Simulation summary

* AgPdPb8 (space group C222, no. 21): PET-OMAD-S (machine-learned potential) volume per atom 27.8 Å³/atom
* Mg2SeI2 (space group P-3m1): r²SCAN+D3(BJ) volume per atom 28.1 Å³/atom
* In3GaAl4Sb8 (space group Pm, no. 6): DFT-r2SCAN volume per atom 31.5 Å³/atom
* ZrNbW4Cr2N4 (space group I4mm, no. 107): DFT-r2SCAN volume per atom 11.8 Å³/atom